Task: estimate the ωB97M-V//ωB97X-D3(BJ) result for gaseous Ta(NtBu) (name: (tert-butylimido)tantalum) (remark: a ground state's spin is unsure; spin-contaminated).
Answer: change in the cation's energy on relaxing from the neutral's geometry -0.06 eV

Q: What does rev-vdW-DF2//r2SCAN+rVV10 give for the reaction Cl* + H* → HCl(g) (recombinative desorption) at neighbouring atoms of two dimers in one row (Si-Cl and Si-H) on otherwise clean Si(001)-2×1 with one Ge atom in the nearest like top site not bonded to the site (periodic surface cell, 2.36 nm²) (remark: not checked against measurements)?
A: The reaction energy (to the separated products) is 2.17 eV.

Task: estimate the optB88-vdW//rev-vdW-DF2 result for the reaction CH3C(CH2)C(CH3)CHO* + O* → CH3C(CH)C(CH3)CHO* + OH* on Ru(10-15) (remark: not checked against measurements).
Answer: reaction energy (each species adsorbed separately) 0.77 eV

Task: estimate the LC-ωPBE-D3(BJ)/SMD//B3LYP-D4 result for hydrolysis of the Si–O bond in the SiO₂ cluster model SiF₃-OSi(OH)₃ by H2O in aqueous solution (associative route in pure H₂O, 3 explicit waters in addition to the reactants) (remark: this method missed its lab check).
Answer: Gibbs energy of the fourth transition state relative to the separated reactants (Si-O breaks, 25 °C) 29.9 kJ/mol and Gibbs energy of the product complex relative to the separated reactants (25 °C) 9.8 kJ/mol

Task: estimate the HSE06 on r2SCAN geometries result for an In atom (neighbours O at 2.06, 2.10, 2.12, 2.14 and 2.21 Å; nearest metal Ga at 3.08 Å; 5.08 Å from the defect) at an O vacancy (charge +1; the missing O was bonded to 1 In, 1 Ga and 2 Zn; nearest metals Ga at 1.7 Å, In at 2.4 Å, Zn at 2.4 Å, Zn at 2.9 Å and Zn at 3.4 Å) in amorphous InGaZnO₄ cooled from the melt at 270 K/ps (remark: a learned potential made the glass; the structure isn't a minimum in HSE06; this form is never the stable one in HSE06).
Answer: net s spin on the atom (in its PAW sphere) 0.002 electrons, net p spin on the atom (in its PAW sphere) 0.001 electrons and net d spin on the atom (in its PAW sphere) 0.001 electrons

Task: estimate the r2SCAN+rVV10 result for the reaction BH3(g) → BH2* + H* (dissociative adsorption) at the two atoms of one dimer (bare Ge and bare Ge) on clean Ge₀.₈₇₅Sn₀.₁₂₅(001)-(2×1) surface of a layer commensurate with the germanium lattice (−1.9% in-plane strain) (periodic surface cell, 2.56 nm²) (remark: one random arrangement of the alloy).
Answer: zero-point correction to the activation barrier (from the adsorbed state) -0.05 eV, zero-point correction to the transition-state energy (relative to the separated reactants) 0.03 eV and zero-point correction to the adsorption energy before reaction 0.09 eV

Task: estimate the rev-vdW-DF2//r2SCAN+rVV10 result for iPrOH adsorbed on α-cristobalite SiO2(101) with 4.9 single silanols per nm² (coverage 0.61 per nm², intact) (remark: the same calculation in r2SCAN+rVV10 missed its lab check).
Answer: adsorption energy (negative if bound) -0.87 eV

Q: What does LAK on r2SCAN geometries give for In2O3 (Ia-3) with Nb on 6.25% of the In sites (1.9×10²¹ cm⁻³) (periodic array of neutral dopants, site beside 6 O, at the undoped r2SCAN lattice, site symmetry 2, no spin-orbit coupling) (remark: not checked against measurements; another form is close in energy, and other methods may prefer it)?
A: The mean energy of the minority-spin Nb d level in the conduction band (above the valence band edge) is 5.27 eV, the bottom of the minority-spin Nb d level in the conduction band (above the valence band edge) is 4.47 eV, the top of the minority-spin Nb d level in the conduction band (above the valence band edge) is 6.29 eV, the filling of the minority-spin Nb d level in the conduction band is 0.0 % and the share on Nb of the minority-spin Nb d level in the conduction band is 53 %.

Task: estimate the HSE06 on r2SCAN geometries result for heavily doped Ge (Fd-3m) with P substituting for 1.56% of the host atoms (6.8×10²⁰ cm⁻³) (periodic dopants in charge state q = 0, undoped lattice parameters from r2SCAN, w/o SOC, CB edge taken as Ec(L)) (remark: this method missed its lab check).
Answer: rise of the absorption edge (undoped host with as many electrons in rigid bands) 0.461 eV, optical effective mass (undoped host with as many electrons in rigid bands) 0.167 m_e and unscreened plasma energy (undoped host with as many electrons in rigid bands) 2.37 eV

Task: estimate the scalar-relativistic r2SCAN result for a free pair of neutral silicon and lead atoms (lowest state found, classical two-body scattering using the repulsive portion of V(R), COM collision energy) (remark: not checked against measurements).
Answer: momentum-transfer cross section (at 100 eV) 4.22 Å², momentum-transfer cross section (at 300 eV) 2.61 Å², momentum-transfer cross section (at 1000 eV) 1.39 Å² and momentum-transfer cross section (at 3000 eV) 0.698 Å²

Task: estimate the GGA-PBEsol result for LiRhGa2 (space group Fm-3m) (remark: not checked against measurements).
Answer: squared Drude plasma energy 55.3 eV²

Q: What does ωB97M-V/C-PCM//B3LYP-D4 give for the aqueous oxidation of the Ge-Ge bond of Ge(GeH3)2(OH)-GeH3 (a cluster model of germanium) by H2O2 (3 further explicit waters, etchant at 1 mol/L, one-step oxidation) (remark: this method missed its lab check)?
A: The Gibbs energy of the reactant complex relative to the separated reactants (25 °C) is 21.6 kJ/mol and the Gibbs energy of the product complex relative to the separated reactants (25 °C) is -342.7 kJ/mol.

Task: estimate the r2SCAN+rVV10 result for GaN(0001) with NH₂ on three of every four top Ga atoms and NH₃ on the fourth, with adsorbed SiH₂Cl₂ (adsorbed as the whole molecule, 0.95 per square nanometre) (remark: the slab has an unscreened polarization field).
Answer: net Bader charge on the adsorbate 0.00 e and vacuum level shift on adsorption -0.15 eV

Task: estimate the r2SCAN+rVV10 with HSE06 band edges result for interstitial O in GeAsSe (space group Pnna) (with the pure elements as reservoirs) (remark: a lower state may be missing; not checked against measurements).
Answer: formation energy with Fermi level in mid gap -0.89 eV and most stable charge with Fermi level in mid gap 0.00 e

Task: estimate the B3LYP-D4/C-PCM with no outer waters result for the [In(C₂H₅O₇P₂)(OH)(H₂O)₃]⁻ anion in water (octahedral, singlet, ligand bound by 2 phosphoryl O, protonated at alcohol O and phosphoryl O; ligand, in any protonation state: 1-hydroxyethane-1,1-diphosphonate).
Answer: O-H bond length of the most positive H 0.972 Å, zero-point energy 479.8 kJ/mol and coordination number of In 6

Task: estimate the r2SCAN+rVV10//rev-vdW-DF2 result for incoming H atom adsorbed on Rh(111) with 15.9 Si per nm² already on the surface (cell cross-section 1.57 nm^2) (remark: the same calculation in rev-vdW-DF2 missed its lab check on clean surfaces; the slab's lower magnetic state isn't used; the clean surface's cell may differ in width).
Answer: change in adsorption energy from the clean surface (positive if weaker) 0.45 eV

Q: What does LDA give for perovskite CaTiO3 (stress-free, space group Pnma, pseudocubic axes a ≤ b ≤ c, single domain at 0 K and fixed strain) (remark: the same calculation in r2SCAN+rVV10 missed its lab check; functionals disagree over twofold along one direction; the soft mode is very sensitive to the pseudopotentials; r2SCAN+rVV10 overestimates undoped CaTiO3's permittivity)?
A: The lowest principal static permittivity is 155, the middle principal static permittivity is 187 and the highest principal static permittivity is 239.

Task: estimate the r2SCAN molecular dynamics result for a recoiling O atom in Al2O3 (corundum structure, bonded to 4 Al, 190-atom cell at 0 K, kicked along [-0.23 1 -0.77 0.51], 55° from pointing at a bonded neighbour, on a line that passes 0.7 Å from the O atom 2.6 Å ahead, one trajectory after a recoil of 39.1 eV).
Answer: potential energy over the perfect crystal's (at 27.37 fs) 25.42 eV, potential energy over the perfect crystal's (at 42.4 fs) 26.74 eV, potential energy over the perfect crystal's (at 62.84 fs) 28.00 eV, potential energy over the perfect crystal's (at 92.33 fs) 24.91 eV, potential energy over the perfect crystal's (at 138.94 fs) 22.40 eV and potential energy over the perfect crystal's (at 208.87 fs) 21.29 eV

Q: What does r2SCAN+rVV10//rev-vdW-DF2 give for cleavage of CHCCHCHC* into CCHCHC* and CH* on γ-TiAl(110) terminated by Al (remark: the same calculation in rev-vdW-DF2 missed its lab check; the slab's lower magnetic state isn't used)?
A: The activation barrier from the adsorbed reactant is 0.57 eV.

Task: estimate the B2GP-PLYP-D3(BJ)//ωB97X-D3(BJ) result for the gas-phase electron-impact dissociative ionization e + InF(NH₂) → In(NH₂)⁺ + F + 2e (remark: not checked against measurements).
Answer: thermochemical threshold energy at 0 K 10.90 eV

Q: What does r2SCAN-D4//ωB97X-D3(BJ) give for gaseous Hf(NEt2)⁺ (singlet, cation of: (diethylamido)hafnium)?
A: The electronic energy of the triplet relative to the singlet is 0.17 eV.

Q: What does rev-vdW-DF2 give for the reaction AlH(CH3)Cl* → AlH(CH3)* + Cl* on Al-terminated Al3Ti(110)?
A: The Al-Cl distance in the transition state (breaking bond) is 3.07 Å, the magnitude of the transition state's imaginary frequency (rigid slab) is 68 cm-1, the net Bader charge on the adsorbate in the transition state is -1.26 e and the zero-point correction to the forward barrier is -0.01 eV.

Task: estimate the r2SCAN+rVV10 result for one Cr atom on free-standing graphene with a divacancy whose 4 rim atoms are alternately substituted by N and O (remark: not checked against measurements; the atom falls into the opening, which then holds it; leaving the opening costs more).
Answer: barrier to pass through the sheet from where it lands 0.00 eV

Q: What does rev-vdW-DF2//r2SCAN+rVV10 give for the reaction CH3* + H* → CH4(g) (recombinative desorption) at neighbouring atoms of two dimers in one row (Si-CH3 and Si-H) on Si(001)-(2×1) with all other surface sites capped by H (periodic surface cell, 2.36 nm²) (remark: not checked against measurements; a state with two lone dangling bonds may have a lower, spin-polarized form)?
A: The reaction energy (to the separated products) is 2.06 eV, the reaction energy (to the adsorbed products, before desorption) is 1.95 eV and the desorption energy of the gaseous product is 0.11 eV.